{"formula": "BiBr6Li2Na", "sg": "R-3, no. 148", "case": "+0.75% (0001) biaxial strain", "xc": "DFT-r2SCAN", "strain component in the direction normal to (0001) [%]": -0.647}
{"formula": "CrNY2", "sg": "R-3m, no. 166", "case": "+3% (0001) biaxial strain", "xc": "DFT-r2SCAN", "lowest q = 0 optical phonon frequency ν_opt (minus sign if imaginary) [cm^-1]": 77.43}
{"formula": "Al2CuNi2", "sg": "P3m1, no. 156", "xc": "PET-OMat-S (machine-learned potential)", "remark": "without LO-TO splitting", "highest phonon wavenumber at q = 0 (without LO–TO splitting) [cm^-1]": 386}
{"formula": "B1 PbSe", "case": "+4.5% shear, axes [110] and [001]", "xc": "r2SCAN+rVV10", "remark": "without LO-TO splitting", "highest phonon wavenumber at q = 0 (without LO–TO splitting) [cm^-1]": 53, "experiment": "unstrained PbSe (Fm-3m): zone-centre TO phonon = 44 cm⁻¹ (300 K)"}
{"formula": "AsMo", "sg": "P-6m2, no. 187", "xc": "TM", "density of electronic states g(E) within roughly 0.4 eV on either side of the Fermi level [states/eV per atom]": 0.462}
{"formula": "B19 IrMo", "xc": "DFT-PBEsol", "enthalpy of formation [eV/atom]": -0.34}
{"formula": "Hf2O8TiZr", "sg": "Cmm2, no. 35", "xc": "LDA+U", "theoretical lowest direct bandgap [eV]": 3.061}
{"formula": "HfIr4TiZn2", "sg": "P4/mmm, no. 123", "xc": "HISS", "theoretical Eg [eV]": 0.00}